DFT (PBE) predicts that LuBeSi (space group P6₃/mmc, no. 194) has a cell volume per atom of 16.3 Å³ per atom.